First-principles data

Formula	Case	Functional	Remark	Surface-normal component of the infrared intensity per cell [km/mol]
bare Ru(0001) surface	band of the antisymmetric C-H stretch of CH3 bonded to N (the lower in wavenumber of 2 such; 4 modes per cell) at the reacting site after the step Hf(NMe2)4 → Hf(NMe2)3* + NMe2*, slab model with a cell area of 1.0 nm²	r2SCAN+rVV10	not checked against measurements; the product may have lower forms	29